Relaxed structures from a DFT study of the In vacancy at the P core of the perfect 60° dislocation in InP (F-43m)

They can include metastable forms and reference structures, such as a clean host or a free molecule. Learned potentials proposed many of the starting structures, and made any amorphous part.

The defect in the dipole's cell (In287P288, net moment 1 μB), relaxed in r2SCAN:
575
Lattice="19.6787 -20.5315 -0.9592 23.5939 20.5315 0.4259 0 0 16.707" pbc="T T T"
P 25.741 -0.468 -0.31
P 11.237 -0.682 -0.112
P 23.913 -3.844 -0.024
In 19.014 -2.968 -0.026
In 26.327 -2.986 -0.026
In 24.043 -16.692 0.136
P 21.699 -7.255 0.147
In 24.106 -6.406 0.118
P 16.664 -3.869 0.077
P 31.573 -3.55 0.109
P 21.571 -17.541 0.169
In 16.829 -16.68 0.243
P 24.162 -14.113 0.208
In 26.604 -13.265 0.23
In 19.357 -13.241 0.248
P 26.646 -10.669 0.211
In 21.779 -9.82 0.207
In 29.072 -9.779 0.245
P 29.084 -7.166 0.164
In 16.883 -6.415 0.224
In 31.514 -6.206 0.209
P 16.96 -14.125 0.318
P 19.377 -10.681 0.26
In 14.617 -9.853 0.382
P 14.529 -7.32 0.396
In 34.212 -2.883 0.403
P 12.241 -10.721 0.518
In 11.968 -3.105 0.451
P 42.243 -0.466 0.537
In 9.771 -6.524 0.583
In 37.506 0.438 0.593
P 7.389 -7.326 0.723
P 9.658 -4.009 0.663
P 35.028 -0.411 0.673
P 38.021 2.96 0.746
In 5.49 -2.92 0.821
In 33.453 4.054 0.922
In 35.86 7.294 0.87
P 6.462 -0.48 0.984
In 1.465 0.443 1.019
P 33.444 6.559 0.981
P 31.096 3.165 1.057
In 31.012 10.688 1.074
In 9.153 0.404 1.187
P 9.318 2.958 1.172
In 28.661 7.345 1.158
P 28.618 9.869 1.183
P 11.793 6.337 1.299
P 26.309 6.42 1.299
P 21.494 9.824 1.338
P 14.217 9.867 1.278
In 16.655 10.699 1.334
In 23.893 10.701 1.291
P 16.736 13.28 1.328
P 23.973 13.258 1.319
In 26.371 14.164 1.252
P 26.641 16.711 1.329
In 11.843 3.721 1.354
In 26.44 3.877 1.362
P 19.12 6.406 1.403
In 14.209 7.259 1.353
In 21.524 7.263 1.377
In 19.186 14.108 1.355
P 19.431 16.669 1.414
In 21.9 17.557 1.403
P 16.857 2.985 1.496
P 24.097 2.961 1.486
In 19.265 3.843 1.507
P 14.894 -0.504 1.654
P 29.31 -0.413 1.744
In 17.257 0.44 1.714
In 24.503 0.429 1.743
P 22.133 -0.457 1.769
In 22.637 -2.985 2.037
In 31.429 0.847 2.033
P 20.249 -3.843 2.08
P 27.664 -3.792 2.098
In 15.459 -3 2.149
In 30.111 -2.887 2.137
P 25.363 -7.241 2.218
In 20.472 -6.398 2.228
In 27.785 -6.37 2.236
P 17.97 -17.568 2.315
In 20.396 -16.668 2.26
P 20.539 -14.105 2.327
In 22.961 -13.248 2.295
P 22.993 -10.675 2.295
P 30.276 -10.694 2.348
In 25.413 -9.82 2.29
P 18.09 -7.267 2.311
P 32.73 -7.14 2.32
In 15.814 -13.237 2.416
In 18.186 -9.819 2.353
P 15.805 -10.697 2.458
In 13.333 -6.485 2.492
In 35.206 -6.375 2.453
P 13.174 -3.957 2.497
P 35.405 -3.798 2.496
In 37.931 -2.984 2.543
In 11.03 -9.878 2.597
P 10.97 -7.36 2.646
In 41.088 0.428 2.623
P 38.619 -0.483 2.663
In 6.278 -6.431 2.836
In 34.07 0.676 2.8
In 36.965 3.917 2.848
In 8.773 -3.146 2.89
P 37.022 6.443 2.94
P 6.375 -3.894 2.957
In 5.166 0.421 3.046
P 34.57 3.158 2.986
P 2.627 -0.441 3.096
In 32.26 7.371 3.081
P 32.212 9.883 3.145
P 5.544 2.978 3.198
In 29.917 4.036 3.156
P 29.87 6.546 3.232
In 8.038 3.785 3.263
P 8.125 6.378 3.29
In 27.446 10.725 3.284
P 27.479 13.262 3.34
P 9.593 -0.736 3.416
In 10.572 7.221 3.376
In 25.113 7.282 3.392
P 17.867 9.829 3.427
P 25.068 9.831 3.375
In 20.289 10.68 3.427
In 13.004 10.769 3.353
P 20.378 13.245 3.438
In 22.799 14.124 3.412
In 25.503 17.593 3.417
P 13.148 2.876 3.473
P 27.641 3.01 3.456
P 15.457 6.397 3.458
P 22.733 6.4 3.468
In 17.879 7.254 3.481
P 23.062 16.679 3.474
P 20.508 2.975 3.614
In 15.561 3.813 3.558
In 22.888 3.846 3.563
In 13.599 0.31 3.671
P 18.515 -0.442 3.845
In 20.895 0.432 3.83
In 28.061 0.5 3.792
P 25.737 -0.464 3.87
P 23.908 -3.841 4.152
In 19.022 -2.966 4.152
In 26.323 -2.982 4.15
P 21.557 -17.54 4.343
In 24.018 -16.681 4.333
P 21.695 -7.254 4.323
P 29.083 -7.175 4.34
In 24.102 -6.404 4.294
P 16.673 -3.865 4.256
P 31.572 -3.555 4.284
In 16.838 -16.684 4.415
P 24.155 -14.106 4.385
In 26.598 -13.269 4.416
In 19.36 -13.243 4.423
P 19.376 -10.682 4.438
P 26.644 -10.674 4.386
In 21.779 -9.821 4.383
In 29.072 -9.79 4.423
In 16.885 -6.41 4.399
In 31.512 -6.212 4.386
P 16.964 -14.128 4.491
In 14.616 -9.851 4.554
P 14.53 -7.318 4.567
In 34.213 -2.885 4.577
P 11.467 -0.685 4.56
P 12.232 -10.703 4.664
In 12.07 -3.14 4.652
P 42.219 -0.468 4.7
In 9.809 -6.624 4.787
P 35.036 -0.415 4.844
In 37.516 0.433 4.759
P 7.398 -7.343 4.902
P 9.79 -4.136 4.942
P 38.028 2.955 4.917
In 35.858 7.308 5.033
In 5.356 -2.933 5.066
In 33.455 4.057 5.094
P 33.445 6.562 5.15
In 1.425 0.45 5.176
P 31.099 3.165 5.228
P 6.082 -0.452 5.26
In 28.659 7.339 5.335
In 31.009 10.674 5.252
In 8.582 0.421 5.431
P 9.229 2.922 5.399
P 28.614 9.863 5.36
In 26.343 14.149 5.442
In 11.796 3.637 5.529
In 26.438 3.874 5.539
P 11.775 6.279 5.477
P 26.307 6.417 5.476
In 14.187 7.231 5.529
P 14.207 9.845 5.454
P 21.484 9.817 5.516
In 16.645 10.686 5.51
In 23.883 10.694 5.469
P 23.949 13.249 5.499
P 16.729 13.269 5.502
In 19.179 14.102 5.527
P 26.546 16.698 5.528
P 19.112 6.401 5.579
In 21.517 7.257 5.553
P 19.425 16.664 5.583
In 21.893 17.552 5.562
P 16.85 2.973 5.678
P 24.095 2.959 5.664
In 19.256 3.838 5.683
P 14.911 -0.521 5.852
P 29.313 -0.413 5.917
In 17.259 0.428 5.909
In 24.497 0.427 5.927
P 22.124 -0.456 5.962
In 22.635 -2.985 6.218
In 31.435 0.845 6.2
P 20.247 -3.84 6.265
P 27.663 -3.793 6.272
In 15.488 -2.998 6.347
In 30.111 -2.888 6.312
In 20.394 -16.671 6.447
P 25.362 -7.241 6.392
In 20.468 -6.397 6.407
In 27.784 -6.37 6.409
P 17.968 -17.572 6.494
P 20.538 -14.107 6.505
In 22.959 -13.248 6.481
P 22.991 -10.675 6.472
P 30.273 -10.712 6.524
In 18.184 -9.816 6.531
In 25.411 -9.821 6.467
P 18.084 -7.262 6.493
P 32.727 -7.149 6.496
In 15.816 -13.241 6.59
P 15.804 -10.699 6.631
In 35.202 -6.381 6.629
In 13.35 -6.512 6.685
P 13.222 -3.993 6.715
P 35.402 -3.803 6.671
In 37.927 -2.988 6.716
In 11.044 -9.932 6.782
P 11.003 -7.426 6.849
P 38.612 -0.486 6.839
In 41.077 0.426 6.798
In 6.273 -6.457 7.009
In 34.079 0.676 6.971
In 36.967 3.915 7.015
P 6.363 -3.925 7.128
In 8.756 -3.172 7.059
P 37.021 6.443 7.101
P 34.572 3.159 7.158
P 2.456 -0.435 7.31
In 4.913 0.466 7.321
In 29.917 4.026 7.33
In 32.259 7.352 7.255
P 32.215 9.862 7.317
P 5.493 2.99 7.403
P 29.868 6.534 7.407
In 7.998 3.795 7.494
P 8.108 6.382 7.483
In 27.439 10.712 7.461
In 12.999 10.756 7.529
P 27.471 13.249 7.517
P 9.482 -0.738 7.56
P 27.64 3.004 7.631
P 15.441 6.381 7.636
P 22.726 6.391 7.644
In 10.566 7.195 7.554
In 25.106 7.273 7.568
P 17.854 9.815 7.604
P 25.06 9.822 7.551
In 20.275 10.668 7.604
P 20.356 13.233 7.616
In 22.772 14.112 7.593
In 25.421 17.586 7.62
P 13.119 2.852 7.651
In 15.532 3.796 7.73
In 22.88 3.837 7.74
In 17.864 7.24 7.658
P 23.001 16.668 7.659
In 13.514 0.278 7.821
P 20.497 2.968 7.791
P 25.74 -0.469 8.046
In 20.87 0.427 8.024
In 28.063 0.495 7.967
P 18.481 -0.444 8.058
P 23.909 -3.844 8.329
In 19.023 -2.965 8.343
In 26.324 -2.987 8.327
P 21.546 -17.535 8.538
P 21.695 -7.256 8.5
P 29.084 -7.172 8.512
In 24.102 -6.407 8.47
P 16.675 -3.855 8.467
P 31.575 -3.553 8.459
In 16.834 -16.688 8.594
In 24.016 -16.673 8.561
P 24.151 -14.098 8.575
In 26.595 -13.26 8.614
In 19.359 -13.246 8.603
P 19.373 -10.683 8.615
P 26.642 -10.666 8.564
In 21.777 -9.822 8.561
In 29.071 -9.785 8.594
In 16.885 -6.404 8.589
In 31.513 -6.209 8.559
P 16.961 -14.13 8.669
In 14.623 -9.867 8.738
P 11.359 -0.665 8.733
P 12.248 -10.743 8.846
P 14.541 -7.336 8.761
In 12.029 -3.116 8.798
In 34.217 -2.883 8.754
P 42.162 -0.47 8.9
In 37.52 0.435 8.939
In 9.804 -6.66 8.954
P 35.038 -0.412 9.021
P 7.395 -7.38 9.066
P 9.779 -4.174 9.095
P 38.023 2.96 9.094
In 5.324 -2.96 9.229
In 35.866 7.275 9.211
In 33.455 4.048 9.27
P 33.445 6.552 9.327
P 5.982 -0.472 9.411
In 1.341 0.467 9.412
P 31.098 3.158 9.404
In 31.009 10.641 9.422
In 28.654 7.323 9.509
P 28.609 9.844 9.532
In 8.483 0.374 9.618
P 9.193 2.875 9.594
P 14.2 9.833 9.632
In 23.87 10.682 9.644
In 26.327 14.135 9.616
In 11.747 3.599 9.702
In 26.436 3.865 9.714
P 11.762 6.255 9.66
P 26.301 6.407 9.651
In 14.172 7.215 9.708
In 21.505 7.244 9.729
P 21.473 9.805 9.69
In 16.637 10.676 9.688
P 23.933 13.237 9.673
P 16.72 13.261 9.681
In 19.167 14.095 9.709
P 26.513 16.682 9.696
P 24.092 2.952 9.839
P 19.1 6.384 9.754
P 19.4 16.657 9.767
In 21.858 17.547 9.757
P 16.822 2.961 9.853
In 19.236 3.819 9.859
P 14.755 -0.508 10.111
P 22.129 -0.464 10.135
P 29.313 -0.417 10.094
In 17.154 0.41 10.103
In 24.499 0.421 10.101
P 20.251 -3.845 10.449
P 27.666 -3.795 10.448
In 22.638 -2.991 10.398
In 31.435 0.839 10.376
In 15.456 -2.971 10.538
In 30.113 -2.89 10.488
In 20.385 -16.67 10.638
In 25.412 -9.817 10.646
P 25.364 -7.24 10.569
In 20.471 -6.4 10.587
In 27.786 -6.372 10.584
P 17.96 -17.57 10.679
P 20.536 -14.106 10.687
In 22.958 -13.243 10.668
P 22.991 -10.671 10.652
P 30.275 -10.694 10.694
In 18.183 -9.819 10.71
P 18.088 -7.266 10.674
P 32.728 -7.141 10.671
In 15.814 -13.244 10.771
P 15.804 -10.703 10.82
In 35.204 -6.376 10.807
In 13.336 -6.514 10.856
P 13.192 -3.987 10.862
P 35.4 -3.798 10.853
In 37.925 -2.984 10.907
In 11.048 -9.97 10.951
P 11.006 -7.469 11.007
P 38.604 -0.482 11.03
In 41.067 0.428 11.011
In 34.078 0.675 11.149
In 6.252 -6.521 11.167
In 8.68 -3.271 11.188
In 36.965 3.913 11.2
P 6.294 -4.01 11.275
P 34.569 3.158 11.338
P 37.019 6.441 11.294
In 32.256 7.342 11.433
P 2.452 -0.441 11.494
In 4.933 0.435 11.532
In 29.916 4.019 11.507
P 32.21 9.851 11.499
P 5.535 2.966 11.588
P 29.864 6.527 11.584
In 27.424 10.683 11.632
P 8.115 6.372 11.656
In 10.556 7.217 11.725
In 25.098 7.259 11.742
P 25.045 9.804 11.725
In 13.001 10.767 11.702
P 27.446 13.212 11.684
P 27.638 3 11.808
In 8.085 3.757 11.769
P 15.437 6.372 11.813
P 22.718 6.381 11.819
In 17.862 7.232 11.832
P 17.854 9.81 11.781
In 20.274 10.664 11.781
P 20.355 13.229 11.793
In 22.772 14.108 11.771
P 22.995 16.664 11.837
In 25.413 17.586 11.797
P 9.007 -0.818 11.851
P 13.07 2.891 11.868
In 15.516 3.783 11.91
In 22.876 3.829 11.914
P 20.493 2.961 11.963
In 28.065 0.493 12.144
P 18.478 -0.454 12.205
P 25.742 -0.472 12.221
In 13.404 0.353 12.158
In 20.867 0.42 12.186
P 23.914 -3.846 12.507
In 19.013 -2.972 12.519
In 26.328 -2.988 12.504
In 24.107 -6.408 12.648
P 16.66 -3.86 12.634
P 31.573 -3.552 12.637
P 21.552 -17.539 12.719
In 24.023 -16.687 12.708
P 26.645 -10.665 12.741
In 21.779 -9.82 12.74
P 21.699 -7.256 12.678
P 29.084 -7.168 12.69
In 31.514 -6.207 12.737
In 16.829 -16.685 12.778
P 16.96 -14.129 12.85
P 24.161 -14.106 12.751
In 26.608 -13.26 12.777
In 19.356 -13.244 12.78
P 19.376 -10.683 12.792
In 29.073 -9.782 12.77
In 16.877 -6.408 12.762
In 14.612 -9.856 12.918
P 14.526 -7.323 12.94
In 11.934 -3.242 12.935
In 34.212 -2.883 12.934
P 10.97 -0.807 12.878
P 12.234 -10.723 13.047
In 9.796 -6.773 13.116
P 42.201 -0.466 13.094
In 37.507 0.436 13.126
P 7.369 -7.404 13.246
P 9.715 -4.306 13.202
P 35.028 -0.411 13.204
P 38.02 2.958 13.278
In 5.285 -2.967 13.359
P 6.21 -0.606 13.436
In 35.86 7.292 13.4
In 33.454 4.052 13.45
P 33.443 6.557 13.51
In 1.405 0.45 13.625
P 31.097 3.163 13.585
In 30.991 10.622 13.604
P 9.329 2.717 13.734
In 28.649 7.314 13.687
P 28.594 9.833 13.71
P 11.8 6.358 13.831
P 26.296 6.403 13.828
P 14.22 9.872 13.807
In 23.873 10.678 13.822
P 23.934 13.23 13.85
In 26.329 14.115 13.787
In 11.666 3.742 13.881
In 26.434 3.862 13.891
P 19.105 6.388 13.931
In 21.51 7.245 13.905
In 14.206 7.266 13.883
P 21.476 9.805 13.868
In 16.655 10.699 13.864
P 16.734 13.28 13.858
In 19.182 14.107 13.888
P 19.421 16.667 13.95
P 26.5 16.655 13.865
In 21.887 17.553 13.949
P 16.834 2.965 14.025
P 24.09 2.951 14.015
In 19.247 3.824 14.033
In 17.188 0.415 14.244
P 14.788 -0.512 14.251
P 22.131 -0.465 14.3
P 29.312 -0.415 14.272
In 24.501 0.421 14.273
P 20.252 -3.847 14.618
P 27.667 -3.794 14.627
In 22.639 -2.991 14.57
In 31.431 0.845 14.56
P 25.366 -7.24 14.748
In 15.423 -3.002 14.697
In 30.113 -2.888 14.666
In 20.388 -16.664 14.808
In 22.96 -13.243 14.833
P 22.994 -10.671 14.828
In 25.415 -9.818 14.822
P 18.089 -7.268 14.843
In 20.472 -6.402 14.761
In 27.787 -6.37 14.763
P 17.963 -17.568 14.856
P 20.537 -14.102 14.862
In 15.812 -13.239 14.948
P 30.278 -10.678 14.878
In 18.184 -9.82 14.884
P 32.731 -7.133 14.85
P 9.891 -0.615 14.858
P 15.804 -10.699 14.991
In 13.321 -6.489 15.035
In 35.208 -6.371 14.985
P 13.137 -3.959 15.043
P 35.404 -3.795 15.03
In 37.93 -2.983 15.083
In 11.038 -9.928 15.159
P 10.983 -7.418 15.231
In 8.81 -3.025 15.179
P 38.608 -0.48 15.207
In 41.072 0.429 15.185
In 6.298 -6.425 15.343
In 34.07 0.678 15.332
P 6.429 -3.893 15.397
In 36.962 3.917 15.379
P 34.567 3.16 15.518
P 37.018 6.444 15.473
P 2.655 -0.448 15.65
In 5.261 0.401 15.591
In 32.257 7.354 15.616
P 5.583 2.969 15.727
In 8.114 3.763 15.682
In 29.916 4.027 15.687
P 32.209 9.865 15.683
P 8.131 6.374 15.827
P 29.866 6.535 15.764
In 27.447 10.721 15.812
In 10.564 7.24 15.894
In 25.11 7.278 15.921
P 25.068 9.827 15.903
In 13.007 10.777 15.88
P 27.494 13.259 15.859
P 13.137 2.954 15.985
P 27.639 3.005 15.986
P 15.465 6.413 15.988
P 22.73 6.395 15.997
In 17.886 7.259 16.012
P 17.87 9.833 15.958
In 20.29 10.68 15.959
P 20.375 13.244 15.971
In 22.794 14.122 15.951
P 23.05 16.676 16.021
In 25.484 17.602 15.983
P 20.502 2.97 16.141
In 15.563 3.832 16.085
In 22.885 3.84 16.091
In 13.551 0.43 16.284
In 28.064 0.497 16.322
P 18.497 -0.448 16.361
In 20.882 0.428 16.352
